Calculated properties

## HF2⁻ attack on a Ge(OH)-OGeOH cluster representing GeO with Ge–O bond rupture in aqueous medium, 3 further explicit waters, etchant at 1 mol/L, associative path
ωB97M-V/SMD//B3LYP-D4 results
remark: this method missed its lab check; no saddle was found, so a constrained structure stands in for it
ΔE_elec of TS1 (Ge–F formation, H transfer) vs. separated reactants: -31.0 kJ mol⁻¹

## Si–Ge bond cleavage in Si(GeH3)2(OH)-GeH3 (a cluster model of SiGe) by aqueous F⁻ in the presence of NH4⁺, 3 further explicit waters, etchant at 1 mol/L, its parts already together, associative path
ωB97M-V/SMD//B3LYP-D4 results
remark: this method missed its lab check; the vibrations don't confirm a saddle
ΔE_elec of TS1 (Si-F formation) vs. separated reactants: -25.8 kJ mol⁻¹

## aqueous cleavage of the B-O bond of BF2-OSi(OH)3 (a cluster model of borosilicate glass) by F⁻ with NH4⁺, 3 further explicit waters, etchant at 1 mol/L, its parts already together, associative path
ωB97M-V/SMD//B3LYP-D4 results
remark: this method missed its lab check; no saddle was found, so a constrained structure stands in for it
Eel(TS1) − Eel(separated reactants) for B–O bond formation with 2 H transfers: -55.4 kJ mol⁻¹

## Si–Si bond oxidation in SiH2F-SiH3 (Si cluster model) by aqueous ClO⁻, 3 further explicit waters, etchant at 1 mol/L, multistep oxidation
ωB97M-V/SMD//B3LYP-D4 results
remark: this method missed its lab check; no saddle was found, so a constrained structure stands in for it
ΔE_elec of TS1 (Si-O formation) vs. separated reactants: -21.2 kJ mol⁻¹

## aqueous cleavage of the Si-O bond of Si(SiH3)3-OH (a cluster model of silicon) by acid hydrolysis with H3O⁺, 3 further explicit waters, etchant at 1 mol/L, associative path
ωB97M-V/SMD//B3LYP-D4 results
remark: this method missed its lab check; no saddle was found, so a constrained structure stands in for it; probably too high, as the hydronium must stay beside the bond
ΔE_elec of TS1 (Si-O formation) vs. separated reactants: -3.1 kJ mol⁻¹
electronic energy of the silicon–oxygen bond cleavage transition state (TS2) referenced to the infinitely separated reactants: -3.1 kJ mol⁻¹

## Ge–H bond of Ge(GeH3)3–H, a germanium cluster model, cleaved by OH⁻ with N(CH3)4⁺ in water, 3 further explicit waters, etchant at 1 mol/L, its parts already together, direct path with no adduct
ωB97M-V/SMD//B3LYP-D4 results
remark: this method missed its lab check; no saddle was found, so a constrained structure stands in for it
electronic energy of transition state 1 (Ge–H → Ge–O exchange) vs. separated reactants: 65.5 kJ mol⁻¹

## Si–Si bond-breaking reaction between OH⁻ and SiF3-Si(SiH3)(GeH3)2, a cluster model for SiGe, in water, 3 further explicit waters, etchant at 1 mol/L, associative path
ωB97M-V/SMD//B3LYP-D4 results
remark: this method missed its lab check; no saddle was found, so a constrained structure stands in for it
ΔE_elec of TS1 (Si–O formation, H transfer) vs. separated reactants: -28.4 kJ mol⁻¹

## the aqueous cleavage of the Sn-O bond of Sn(CH3)2(OH)-OSn(OH)2CH3 (a cluster model of a tin-oxo resist) by HCl, 3 further explicit waters, etchant at 1 mol/L, its parts already together, a path on which the metal first binds the new group
ωB97M-V/SMD//B3LYP-D4 results
remark: this method missed its lab check; the vibrations don't confirm a saddle; includes the metal's uptake of water; the metal may hold too few waters; forms with a further bridge, which can be much lower, were left out
ΔE_elec of TS1 (Sn-Cl formation) vs. separated reactants: -101.4 kJ mol⁻¹